Calculated properties

We ran rev-vdW-DF2//r2SCAN+rVV10 on HfCl4 adsorbed on a full inhibitor layer of (dimethylamino)dimethyl(octyl)silane (bound by SiMe2(nOct)(NMe2) + H* → SiC10H23* + C2H7N; 2.8 per nm²) on amorphous SiO$_{2}$ with 4.1 OH per 100 Å² of surface (lateral cell area: 1.45 nm²) (remark: not checked against measurements; one patch of a glass that a learned potential made; the slab has a lower form) and found that its molecular adsorption energy, E(surface + molecule) − E(surface) − E(molecule) is -0.57 eV.
We ran optB88-vdW//r2SCAN+rVV10 on HfCl4 adsorbed on a full inhibitor layer of 3-hexyne (bound by hexyne + H* → C6H11*; 3.1 per nm²) on TiN(111), with a full layer of O in the places of the next N, and H on one O in three (1.62 nm² cell) (remark: not checked against measurements) and found that its molecular adsorption energy, E(surface + molecule) − E(surface) − E(molecule) is -0.56 eV.
We ran r2SCAN+rVV10 on the reaction HfCp(NMe2)3 → Hf(C5H5)(NMe2)2* + NMe2* (HfCp(NMe2)3 = (cyclopentadienyl)tris(dimethylamido)hafnium) at a full inhibitor layer of thiophene (bound by thiophene → C4H3S* + ½ H2; 4.7 per nm²), less one molecule per cell, on Cu(111) (clean surface) (lateral cell area: 1.48 nm²) (remark: not checked against measurements; a surface atom is drawn up, over an unknown barrier; an unconfirmed saddle; the inhibitors move aside, over an unknown barrier) and found that its transition-state energy referenced to the reactants at infinite separation is 1.36 eV, its reaction barrier from the adsorbed state is 2.21 eV and its E$_{TS}$(inhibited) − E$_{TS}$(uninhibited), each at its best site is 2.14 eV.
When the reaction O-H* + MoF6 → O-MoF5* + HF at a full inhibitor layer of ethanol (bound by EtOH + OH* → C2H5O* + H2O; 5.4 per nm²), less one molecule per cell, on amorphous Al$_{2}$O$_{3}$ with 7.2 OH per 100 Å² of surface (A = 1.11 nm², P = 10 Pa) is calculated with transition-state theory on HSE06-D3(BJ)//r2SCAN+rVV10 (remark: not checked against measurements; one patch of a glass that a learned potential made; the slab has a lower form; with estimated vibrations), the log10 of the net rate per site in s⁻¹ at 250 °C, ignoring competing reactions is -8.7, the log10 of the net rate per site in s⁻¹ at 400 °C, ignoring competing reactions is -7.0 and the log10 of the net rate per site in s⁻¹ at 550 °C, ignoring competing reactions is -5.8.
We ran ωB97M-V//r2SCAN+rVV10 on the reaction [C6H6N]* + InMe3 → Me* + [C6H6N]InMe2 (InMe3 = trimethylindium) at a full inhibitor layer of aniline (bound by aniline + OH* → C6H6N* + H2O; 4.2 per nm²), less one molecule per cell, on amorphous HfO$_{2}$ with 6.7 OH per 100 Å² of surface (lateral cell area: 1.19 nm²) (remark: not checked against measurements; from a constrained structure, not a true saddle; one patch of a glass that a learned potential made; the products lie above the transition state) and found that its transition-state energy referenced to the reactants at infinite separation is 0.04 eV.
We ran transition-state theory on rev-vdW-DF2//r2SCAN+rVV10 on the reaction Mo(cht)(CO)3 → C10H7MoO3* + H* (by C-H scission, and then H2O leaves to the gas, taking the surface's OH with it; Mo(cht)(CO)3 = tricarbonyl(cycloheptatriene)molybdenum) on OH-covered wurtzite CoO(0001) (5.7 bridging OH/nm²) as a model for the native oxide on Co (A = 1.40 nm², P = 10 Pa) (remark: not checked against measurements; this method nearly closes the oxide's gap) and found that its activation energy from the local Arrhenius slope for gaseous product desorption at 250 °C is 0.69 eV and its log10 of the desorption rate constant of the gaseous product in s⁻¹ at 250 °C is 9.7.
When the reaction HfCp(NMe2)3 → Hf(C5H5)(NMe2)2* + NMe2* (HfCp(NMe2)3 = (cyclopentadienyl)tris(dimethylamido)hafnium) at a full inhibitor layer of butyltrihydroxysilane (bound by Si(nBu)(OH)3 → SiC4H11O3* + ½ H2; 5.1 per nm²) on bare Ru(0001) (1.57 nm² cell, gas at 10 Pa) is calculated with transition-state theory on optB88-vdW//r2SCAN+rVV10 (remark: not checked against measurements; a surface atom is drawn up, over an unknown barrier; from a constrained structure, not a true saddle; the final products' energy is unknown; with estimated vibrations), the log10 of the net rate per site in s⁻¹ at 150 °C, ignoring competing reactions is -62.5, the log10 of the net rate per site in s⁻¹ at 250 °C, ignoring competing reactions is -51.9 and the log10 of the net rate per site in s⁻¹ at 350 °C, ignoring competing reactions is -44.7.
We ran transition-state theory on r2SCAN+rVV10 on the reaction O-[C6H11]* + MoCl5 → O-MoCl4* + [C6H11]Cl at a full inhibitor layer of 3-hexyne (bound by hexyne + H* → C6H11*; 2.7 per nm²), less one molecule per cell, on W native oxide, modeled as a-WO$_{3}$ with 4.1 OH/nm² (A = 1.46 nm², P = 10 Pa) (remark: not checked against measurements; a higher saddle may lie on the way; from a constrained structure, not a true saddle; may be too low, as electrons probably enter the slab's coarsely sampled conduction band; one patch of a glass that a learned potential made; with estimated vibrations) and found that its log10 of the prefactor of the reaction from the adsorbed state in s⁻¹ at 400 °C is 13.2 and its log10 of the first-order rate constant for reaction of the adsorbed species, in s⁻¹, at 400 °C is -10.5.
We ran transition-state theory on r2SCAN+rVV10 on the reaction Hf(NMe2)4 → C8H23HfN4* + H* (by C-H scission; Hf(NMe2)4 = tetrakis(dimethylamido)hafnium) at a full inhibitor layer of acetone (bound by acetone → C3H5O* + ½ H2; 4.7 per nm²), less one molecule per cell, on W(110) (clean surface) (A = 1.48 nm², P = 10 Pa) (remark: not checked against measurements; with estimated vibrations) and found that its Arrhenius activation energy for reaction from the adsorbed state (250 °C) is 0.59 eV, its log10 of the prefactor of the reaction from the adsorbed state in s⁻¹ at 250 °C is 8.5, its log10 of the first-order rate constant for reaction of the adsorbed species, in s⁻¹, at 250 °C is 2.8, its log10 of the back-reaction rate constant in s⁻¹ at 250 °C is 6.6 and its log10 of the reaction probability at 250 °C is -8.2.
We ran rev-vdW-DF2//r2SCAN+rVV10 on the reaction [C4H9S]* + MoCl5 → Cl* + [C4H9S]MoCl4 at a full inhibitor layer of butanethiol (bound by BuSH + OH* → C4H9S* + H2O; 5.8 per nm²), less one molecule per cell, on La$_{2}$O$_{3}$(0001) (hexagonal, hydroxylated, 10.0 OH/nm²) (lateral cell area: 1.20 nm²) (remark: not checked against measurements; in the adsorbed product the ligand only bridges to the surface; other bonds change too; the slab has a lower form; the surface has many forms, and lower ones may exist) and found that its E(adsorbed products) − E(separated reactants) is -1.18 eV.
When the reaction [C4H9S]* + Hf(NMe2)4 → NMe2* + [C4H9S]Hf(NMe2)3 (Hf(NMe2)4 = tetrakis(dimethylamido)hafnium) at a full inhibitor layer of butanethiol (bound by BuSH + OH* → C4H9S* + H2O; 5.5 per nm²) on hydroxyl-covered wurtzite ZnO(0001) (bridging OH coverage 5.6 nm⁻²) (A = 1.44 nm², P = 10 Pa) is calculated with transition-state theory on optB88-vdW//r2SCAN+rVV10 (remark: not checked against measurements; from a constrained structure, not a true saddle; the polar slab has an unscreened field; with estimated vibrations), the Arrhenius activation energy for reaction from the adsorbed state (250 °C) is 7.25 eV, the log10 of the first-order rate constant for reaction of the adsorbed species, in s⁻¹, at 250 °C is -62.1 and the log10 of the reaction probability at 250 °C is -75.0.
We ran RPBE//r2SCAN+rVV10 on the reaction Ru(EtCp)(NC4H4) → Ru(EtCp)* + NC4H4* (Ru(EtCp)(NC4H4) = (ethylcyclopentadienyl)(pyrrolyl)ruthenium) on Pt(111) (clean surface) (lateral cell area: 1.07 nm²) (remark: r2SCAN+rVV10 missed its lab check on barriers; its electronic state is in doubt) and found that its transition-state energy referenced to the reactants at infinite separation is 0.94 eV.